Computed values

With LAK on r2SCAN geometries, we obtain for an O atom (bonded to 3 Ga; 2.86 Å from the defect) at interstitial H (charge -1; as H on metal; nearest metals Ga at 1.5 Å, Ga at 2.6 Å, Ga at 2.6 Å, Ga at 2.7 Å and Ga at 3.4 Å) in amorphous-phase Ga$_{2}$O$_{3}$ (remark: such values missed their lab check; a learned potential made the glass; usually not the lowest form at this charge) a C_Q (e²qQ/h) of ¹⁷O of 5.71 MHz. Calculations on an O atom (neighbours Ga at 1.84 Å (which has 3 O), Zn at 1.86 Å (3 O), Zn at 1.93 Å (4 O); 2.34 Å from the defect) at an O vacancy (charge 0; the missing O was bonded to 2 Ga and 1 Zn; nearest metals Ga at 1.5 Å, Ga at 1.6 Å, Zn at 2.4 Å, Zn at 3.1 Å and Ga at 3.2 Å) in amorphous Ga-Zn-O with Ga:Zn = 2:1 with r2SCAN meta-GGA (remark: such values missed their lab check; a learned potential made the glass) yield a C_Q (e²qQ/h) of ¹⁷O of 4.37 MHz and an electric-field-gradient (EFG) asymmetry η of 0.51. With LAK on r2SCAN geometries, we obtain for an O atom (bonded to 1 In, 1 Ga and 1 Zn; 3.42 Å from the defect) at interstitial H (charge -1; as a hydroxyl; nearest metals Ga at 2.4 Å, Zn at 2.4 Å, In at 2.5 Å, In at 2.8 Å and Ga at 3.3 Å) in melt-quenched amorphous InGaZnO$_{4}$ (quench rate 3 K/ps) (remark: such values missed their lab check; a learned potential made the glass; it may ionize in a larger cell; metals trap two of the electrons, and in HSE06 such forms are almost never as stable as charge +1; includes a lasting rearrangement of the glass) a C_Q (e²qQ/h) of ¹⁷O of 4.96 MHz. With HSE06 on r2SCAN geometries, we obtain for an O atom (bonded to 4 Zn; 3.12 Å from the defect) at two interstitial H from a split H2 (charge 0; as one H on metal and a hydroxyl; the metals nearest to either H are Zn at 1.7 Å, Zn at 1.8 Å, Ga at 2.3 Å, Zn at 2.5 Å and In at 2.7 Å) in amorphous InGaZnO_x (In/Ga/Zn molar ratio 1/3/6) (remark: such values missed their lab check; a learned potential made the glass) a C_Q (e²qQ/h) of ¹⁷O of 1.78 MHz. With LAK on r2SCAN geometries, we obtain for an O atom (bonded to 1 In and 2 Zn; 3.85 Å from the defect) at an O vacancy with one H 3.6 Å away (charge -1; as H on metal; the missing O was bonded to 1 In and 3 Zn; the metals nearest to the vacant site are In at 2.0 Å, Zn at 2.1 Å, In at 2.4 Å, In at 2.6 Å and Zn at 3.1 Å) in amorphous In-Zn-O with In:Zn = 1:1 (remark: such values missed their lab check; a learned potential made the glass; it may ionize in a larger cell; metals trap two of the electrons, and in HSE06 such forms are almost never as stable as charge +1) a C_Q (e²qQ/h) of ¹⁷O of 2.05 MHz. Calculations on an O atom (bonded to 1 Ga and 3 Zn; 3.51 Å from the defect) at interstitial H (charge +1; as a hydroxyl; nearest metals Ga at 2.4 Å, Zn at 2.4 Å, Zn at 2.5 Å, Zn at 2.9 Å and Zn at 3.0 Å) in amorphous Ga-Zn-O with Ga:Zn = 1:2 with HSE06 on r2SCAN geometries (remark: such values missed their lab check; a learned potential made the glass; includes a lasting rearrangement of the glass) yield a C_Q (e²qQ/h) of ¹⁷O of 2.39 MHz. With LAK on r2SCAN geometries, we obtain for an O atom (bonded to 1 In, 2 Ga and 1 Zn; 3.12 Å from the defect) at interstitial H (charge -1; as H on metal; nearest metals In at 1.8 Å, Ga at 2.2 Å, Ga at 2.5 Å, Ga at 2.7 Å and In at 2.8 Å) in amorphous InGaZnO_x (In/Ga/Zn molar ratio 1/4/1) (remark: such values missed their lab check; a learned potential made the glass; usually not the lowest form at this charge; includes a lasting rearrangement of the glass) a C_Q (e²qQ/h) of ¹⁷O of 2.70 MHz. Calculations on an O atom (bonded to 2 Ga and 1 Zn at 1.81 to 1.97 Å) in amorphous InGaZnO_x (In/Ga/Zn molar ratio 1/3/2) (defect-free, melt-quenched sample 6) with HSE06 on r2SCAN geometries (remark: such values missed their lab check; a learned potential made the glass) yield a C_Q (e²qQ/h) of ¹⁷O of 6.24 MHz. Calculations on an O atom (bonded to 2 In and 1 Ga; 3.02 Å from the defect) at an O vacancy (charge 0; the missing O was bonded to 2 In and 2 Ga; nearest metals In at 1.7 Å, Ga at 1.7 Å, In at 2.1 Å, Ga at 2.9 Å and Ga at 3.6 Å) in amorphous In-Ga-O with In:Ga = 2:1 with HSE06 on r2SCAN geometries (remark: such values missed their lab check; a learned potential made the glass; includes a lasting rearrangement of the glass) yield a C_Q (e²qQ/h) of ¹⁷O of -4.00 MHz. Calculations on an O atom (bonded to 2 In and 2 Zn; 2.58 Å from the defect) at interstitial H (charge -1; as H on metal; nearest metals In at 1.8 Å, In at 2.0 Å, Zn at 2.5 Å, Zn at 2.7 Å and In at 2.9 Å) in amorphous InGaZnO_x (In/Ga/Zn molar ratio 5/1/3) with HSE06 on r2SCAN geometries (remark: such values missed their lab check; a learned potential made the glass; usually not the lowest form at this charge) yield a C_Q (e²qQ/h) of ¹⁷O of -2.17 MHz. Calculations on an O atom (bonded to 1 In and 3 Ga; 3.84 Å from the defect) at an O vacancy (charge +2; the missing O was bonded to 4 In; nearest metals In at 2.1 Å, In at 2.2 Å, In at 2.2 Å, In at 2.2 Å and Ga at 3.4 Å) in amorphous In-Ga oxide (In:Ga = 1:1) with LAK on r2SCAN geometries (remark: such values missed their lab check; a learned potential made the glass) yield a C_Q (e²qQ/h) of ¹⁷O of -2.33 MHz. With LAK on r2SCAN geometries, we obtain for an O atom (bonded to 3 In; 3.02 Å from the defect) at interstitial H (charge -1; as a hydroxyl; nearest metals In at 2.3 Å, In at 2.7 Å, In at 2.7 Å, In at 2.8 Å and In at 3.1 Å) in amorphous-phase In$_{2}$O$_{3}$ (remark: such values missed their lab check; a learned potential made the glass; it may ionize in a larger cell; metals trap two of the electrons, and in HSE06 such forms are almost never as stable as charge +1; includes a lasting rearrangement of the glass) a C_Q (e²qQ/h) of ¹⁷O of 4.30 MHz. With HSE06 on r2SCAN geometries, we obtain for an O atom (bonded to 1 Ga and 3 Zn; 3.04 Å from the defect) at an O vacancy (charge +2; the missing O was bonded to 1 In, 2 Ga and 1 Zn; nearest metals Ga at 2.1 Å, Ga at 2.3 Å, In at 2.7 Å, Ga at 3.0 Å and Zn at 3.0 Å) in amorphous InGaZnO_x (In/Ga/Zn molar ratio 2/1/1) (remark: such values missed their lab check; a learned potential made the glass; includes a lasting rearrangement of the glass) a C_Q (e²qQ/h) of ¹⁷O of 3.25 MHz. With r2SCAN meta-GGA, we obtain for an O atom (bonded to 3 In and 1 Zn at 2.01 to 2.23 Å) in amorphous In-Zn-O with In:Zn = 2:1 (defect-free, melt-quenched sample 4) (remark: such values missed their lab check; a learned potential made the glass) a C_Q (e²qQ/h) of ¹⁷O of 2.26 MHz and an electric-field-gradient (EFG) asymmetry η of 0.15. With HSE06 on r2SCAN geometries, we obtain for an O atom (bonded to 1 Ga and 3 Zn; 3.90 Å from the defect) at an O vacancy with one H 3.0 Å away (charge -1; as H on metal; the missing O was bonded to 1 In and 2 Zn; the metals nearest to the vacant site are In at 1.5 Å, Zn at 1.7 Å, Zn at 2.6 Å, Ga at 3.1 Å and Zn at 3.1 Å) in amorphous InGaZnO_x (In/Ga/Zn molar ratio 1/1/4) (remark: such values missed their lab check; a learned potential made the glass; metals trap two of the electrons, and in HSE06 such forms are almost never as stable as charge +1) a C_Q (e²qQ/h) of ¹⁷O of -2.62 MHz. With HSE06 on r2SCAN geometries, we obtain for an O atom (bonded to 1 Ga and 2 Zn; 3.72 Å from the defect) at an O vacancy (charge +2; the missing O was bonded to 1 Ga and 3 Zn; nearest metals Zn at 2.0 Å, Zn at 2.4 Å, Zn at 2.6 Å, Ga at 2.6 Å and Zn at 3.0 Å) in amorphous Ga-Zn oxide (Ga:Zn = 1:5) (remark: such values missed their lab check; a learned potential made the glass) a C_Q (e²qQ/h) of ¹⁷O of 3.69 MHz.